When Heusler Mn<sub>2</sub>VAl is calculated with PET-OMATPES (a learned potential that was trained on r²SCAN), at its own relaxed structure and not DFT's, the E<sub>f</sub> is -0.4 eV per atom.
When MoI2 (Cmce) is measured, the formation enthalpy is -105 kJ/mol. When MoI2 in Cmce is calculated with optB88-vdW, the E<sub>f</sub> is -0.4 eV per atom.
When PbCuAsS<sub>3</sub> in Pmn2<sub>1</sub> is calculated with r²SCAN+D4, the E<sub>f</sub> is -0.4 eV per atom.
We ran optB88-vdW on Er<sub>2</sub>CdS<sub>4</sub> in Fd-3m and found that its E<sub>f</sub> is -1.8 eV per atom.
We ran BEEF-vdW on Tl<sub>2</sub>Cu<sub>2</sub>SnS<sub>4</sub> in Ibam and found that its E<sub>f</sub> is -0.4 eV per atom.
We ran vdW-DF3-opt2 on RbBiGeS4 in P21/c and found that its E<sub>f</sub> is -0.7 eV per atom.
In experiments on MgS (Fm-3m), the formation enthalpy is -347 kJ/mol (298 K). We ran optB88-vdW on B3 MgS and found that its E<sub>f</sub> is -1.6 eV per atom.
In the lab, PtSn (P63/mmc) shows a formation enthalpy of -117 kJ/mol (NiAs type, 298 K). We ran HSE on NiAs-type PtSn in P6<sub>3</sub>/mmc and found that its E<sub>f</sub> is -0.7 eV per atom.
In experiments on Cu2ZnSnSe4 (I-4), the formation enthalpy is -391.91 kJ/mol, or -0.50773 eV/atom (298 K, calorimetry from elements). When stannite-type Cu<sub>2</sub>ZnSnSe<sub>4</sub> is calculated with r²SCAN+rVV10, the E<sub>f</sub> is -0.5 eV per atom.
When RbSc(SeO3)2 in P63mc is calculated with GGA-PBE, the E<sub>f</sub> is -1.7 eV per atom.
In the lab, BaO (Fm-3m) shows a formation enthalpy of -558 kJ/mol (298 K). We ran GGA-PBE on rock-salt BaO in Fm-3m and found that its E<sub>f</sub> is -2.5 eV per atom.
When Cr<sub>2</sub>AlC MAX phase is calculated with r²SCAN+rVV10, the E<sub>f</sub> is -0.1 eV per atom.
We ran BEEF-vdW on Cd<sub>12</sub>Ge<sub>17</sub>B<sub>8</sub>O<sub>58</sub> in P-4 and found that its E<sub>f</sub> is -1.7 eV per atom.
In the lab, ThN (Fm-3m) shows a formation enthalpy of -93.5 kcal/mol (single crystal, 298 K). When NaCl-type ThN is calculated with MACE-MPA-0 (a learned potential that was trained on PBE), at its own relaxed structure and not DFT's, the E<sub>f</sub> is -1.6 eV per atom.
We ran BLYP on L12 Pd3Sn in Pm-3m and found that its E<sub>f</sub> is -0.4 eV per atom.
We ran GGA-PBEsol on Mg<sub>2</sub>GeSe<sub>4</sub> in Pnma and found that its E<sub>f</sub> is -0.8 eV per atom.